We ran HSE on Ag₂HgS₄Sn(001) surface in I-42m (top layer half a layer of Ag, then 2 S, from the bulk band edges) and found that its CBM depth below vacuum is 4.8 eV.

When wolframite-type FeNbO₄(011) surface (top layer O, then Fe, from the bulk band edges) is calculated with r2SCAN+U, the CBM depth below vacuum is 4.2 eV.

We ran HSE on Cu₄NiS₇Si₂(-111) surface in P1 (top layer Si, then S, from the bulk band edges) and found that its CBM depth below vacuum is 3.3 eV.

When BiS₃Sb(100) surface in Pnma (top layer S, then Sb, from the bulk band edges) is calculated with r2SCAN+rVV10, the CBM depth below vacuum is 4.4 eV.

When AgK₂S₄Ta(001) surface in Fddd (top layer K, then 2 S, from the bulk band edges) is calculated with r2SCAN+rVV10, the CBM depth below vacuum is 2.4 eV.

We ran r²SCAN on BaO₃Sr₂(10-12) surface in P-3m1 (top layer BaO3Sr2, then BaO3Sr2, from the bulk band edges) and found that its CBM depth below vacuum is 0.6 eV.

When O₆PdSrTe(11-22) surface in P312 (top layer O, then 2 O, from the bulk band edges) is calculated with HSE, the CBM depth below vacuum is 4.4 eV.

We ran r²SCAN on CdMg₅S₆(10-1) surface in C2/m (top layer CdMg5S6, then CdMg5S6, from the bulk band edges) and found that its CBM depth below vacuum is 2.7 eV.

When Br₁₀CoEr₆(011) surface in P-1 (top layer Br, then Br (out of ErBr), Br, Er (out of ErBr), Er and ErBr, from the bulk band edges) is calculated with r2SCAN+rVV10 (remark: 4f levels left out), the CBM depth below vacuum is 3.8 eV.

When the (103) surface of Ba3Sc2O6 in I4/mmm (ending in Ba over 2 O, from the bulk band edges) is calculated with r²SCAN, the CBM depth below vacuum is 0.8 eV.

We ran r²SCAN on the (0001) surface of NiIrF6 in P-31c (ending in Ni over 3 F, from the bulk band edges) and found that its CBM depth below vacuum is 7.6 eV.

We ran HSE on ordered SnSe₀.₇₅S₀.₂₅(10-1) surface in Pm (top layer Se, then Sn, from the bulk band edges) and found that its CBM depth below vacuum is 4.8 eV.

When CuFe₂InSe₄(110) surface in I-42m (top layer CuInSe₂, then Se, from the bulk band edges) is calculated with r²SCAN, the CBM depth below vacuum is 4.5 eV.

When C₆CoCs₂N₆Rb(10-1) surface in P2₁/c (top layer N (out of CN₂), then CN (out of CN₂) and N, from the bulk band edges) is calculated with r²SCAN, the CBM depth below vacuum is 2.7 eV.

We ran r²SCAN on Ge₂O₇Sr₂Zn(110) surface in P-42₁m (top layer GeO, then 2 O, from the bulk band edges) and found that its CBM depth below vacuum is 3.0 eV.

When O₆RuSr₄(10-11) surface in R-3c (top layer O, then 2 Sr, from the bulk band edges) is calculated with HSE, the CBM depth below vacuum is 0.8 eV.